DFT results

DFT-PBEsol predicts that the band of the symmetric C-H stretch of CH2 bonded to C and O (the higher in wavenumber of 2 such; one mode per cell) at the reacting site after the step O-HfCl3* + glycol → O-HfCl2(OCH2CH2OH)* + HCl (earlier: HfCl4 binds at O-H and loses Cl as HCl) on low-cristobalite SiO2(101) (single-silanol coverage: 4.9 nm⁻²) (1.6 nm² cell) (remark: such values missed their lab check in r2SCAN+rVV10; another conformer than in r2SCAN+rVV10; the product may have lower forms) has a harmonic wavenumber of 2954 1/cm.